We ran LAK with a full core hole on r²SCAN geometries on an O atom (neighbours Ga at 1.80 Å (which has 4 O), Zn at 1.88 Å (4 O), Zn at 1.95 Å (5 O)) in low-density amorphous structure of InGaZnO₄ at 5.53 grams per cubic centimetre (defect-free, quenched sample 5, 1 eV broadening, energy scale calibrated to ZnO's measured peak) (remark: such values missed their lab check; a learned potential made the glass) and found that its onset of the O K-edge absorption (where the cross-section reaches 0.25 Mb) is 532.04 eV, its centroid of the O K-edge absorption (over 528 to 548 eV) is 538.48 eV, its peak energy of the O K-edge absorption (1st of 3 peaks) is 534.4 eV, its peak energy of the O K-edge absorption (2nd of 3 peaks) is 538.5 eV and its peak energy of the O K-edge absorption (3rd of 3 peaks) is 541.8 eV.